Fe4Nb5Si4 in I4/m, no. 87, neutral Nb antisite on the Fe site, 26-site supercell, all Δμ = 0 relative to the elemental phases | HSE06 (remark: doubtful: it includes the strain energy of another functional's geometry) | ΔE_f -0.99 eV
PdCuTa3 in Fmm2, no. 42 | PET-MAD-S 1.6 (machine-learned potential) | alloy formation enthalpy from the I4/mmm parent compounds Ta3Pd2 and Ta3Cu2 -28.28 meV atom⁻¹
SrSiV2O8 in P-3, (10-10) surface, 9.2 Å film | r2SCAN | valence band maximum below the vacuum level 8.67 eV
PbO in P63mc, sheet, 4 layers | LDA (remark: doubtful) | conduction band minimum below the vacuum level 2.81 eV
ScBi3Se6 in P21/m | r2SCAN (remark: without LO-TO splitting) | highest optical phonon frequency at Γ 214 cm⁻¹
Tl6Sr3As4P2 in P-1, no. 2 | PET-OMAD-S (machine-learned potential) | K_0 42 GPa
Ir2CoPtGe4Si4 in P2/m | PBEsol | density of states N(E) averaged over approximately E_F ± 0.4 eV 0.310 states/eV per atom | alloy formation enthalpy from the R-3m parent compounds IrPtGe2Si2 and IrCoGe2Si2 2.969 meV atom⁻¹
Bi2ZnO4(010) surface in C2/m, no. 12, 8.5 Å thick | PBEsol | surface formation energy 0.66 J m-2
HfPd5In4 in P4/mmm, (110) surface, 7.0 Å film | PBEsol | calculated VBM–CBM gap 0.00 eV
MoWS3Se in Cm, no. 8, atomically thin sheet, 5L | rVV10 (remark: doubtful) | work function Φ 5.75 eV
K2CrOF5 in Cmcm | LDA (remark: doubtful: it includes the strain energy of another functional's geometry) | ΔH_f -2.77 eV per atom
Al2Ga5Sb7 in P1, no. 1, Pb-for-Ga substitution (site 1 of 3), substitution level 1/10 | LDA (remark: doubtful: it includes the strain energy of another functional's geometry) | substitution energy 1.13 eV
In2Pd4Ca, (100)-oriented slab, slab thickness of about 12 Å, surface indexed in the ordered cell | PBEsol | lattice parameter a 4.320 angstrom | b-axis lattice constant 7.820 angstrom | nearest-neighbor distance averaged over all atoms 2.658 angstrom | thickness t measured between outermost atomic centres 10.16 angstrom
Na3SmBr6 in R-3, (11-20) surface, 3.7 Å film | HSE06 | calculated VBM–CBM gap 2.51 eV
SnBa2Te3 in P-1, no. 2, I-for-Te substitution (5-fold site), substitution level 1/18 | r2SCAN+rVV10 (remark: doubtful) | net μ_spin per cell 0.000 μB | maximum local spin moment 0.000 μB
Zr2Se3Te in Cc, no. 9, atomically thin sheet, 1-layer slab | HISS+SOC | calculated VBM–CBM gap 0.82 eV
ZnRh2Ge(110) surface in P4/mmm, no. 123, 4.2 Å thick | r2SCAN | density of states N(E) averaged over approximately E_F ± 0.2 eV 0.625 states/eV per atom
SnGeO3 in R-3, no. 148, atomically thin sheet, 1-layer slab | rVV10 | orientationally averaged effective hole mass (harmonic average) 1.286 m_e
Al6C3N2 in R-3m, no. 166, Co-for-Al substitution (next to 3 C), substitution level 1/18 | PBEsol (remark: doubtful: the moment doesn't fit the electron count, so bands are partly filled on this k-mesh) | net μ_spin per cell 1.625 μB | maximum local spin moment 1.035 μB
WMoGe4 in P4/mmm | r2SCAN | ΔH_f 0.01 eV per atom
CoIn2 in I4/mcm, (101) surface, 4.2 Å film | TASK | conduction band minimum below the vacuum level 3.62 eV
Zn9Cu2Ca in P6/mmm, no. 191, neutral Zn monovacancy (8-fold site), 36-atom supercell | r2SCAN | density of states N(E) averaged over approximately E_F ± 0.4 eV 0.267 states/eV per atom
YHOS in P21/m, Zr substituting for Y, 1 in 8 | M06-SX | calculated widest band gap in the vicinity of the Fermi level 2.542 eV | calculated electronic gap between occupied and empty levels 1.112 eV | net μ_spin per cell 1 μB | maximum local spin moment 0.613 μB
Y6C2N in C2/m | PBEsol (remark: without LO-TO splitting) | highest optical phonon frequency at Γ 474 cm⁻¹
Ag2HgO4 in I41/a | r2SCAN | calculated widest band gap in the vicinity of the Fermi level 0.914 eV | calculated electronic gap between occupied and empty levels 0.914 eV
SnAg3Mg4(11-20) surface in R-3m, no. 166, 4.7 Å thick | HSEsol | calculated VBM–CBM gap 0.00 eV
GaInSe2 in C2/m, no. 12, atomically thin sheet, 1-layer slab | HSE12 | valence band maximum below the vacuum level 6.47 eV
Hg6CdTe7 in Cm, no. 8 | PBEsol | calculated electronic gap between occupied and empty levels 0.000 eV
As4S3Te3 in Cm | rev-vdW-DF2 | orientationally averaged effective hole mass (harmonic average) 0.296 m_e
NiMgO2 in Pmmm, no. 47, F-for-O substitution (next to 4 Mg and 2 Ni), substitution level 1/24 | r2SCAN+rVV10 (remark: doubtful: it includes the strain energy of another functional's geometry) | substitution energy 1.15 eV
TaCrCa2O6 in C2/m, no. 12, Pb-for-Cr substitution, substitution level 1/4 | vdW-DF-C09 (remark: not the ground state; doubtful: it includes the strain energy of another functional's geometry) | substitution energy 5.44 eV
Ir2Si in Pnma, no. 62, Zn-for-Si substitution, substitution level 1/8 | PBEsol | substitution energy 1.58 eV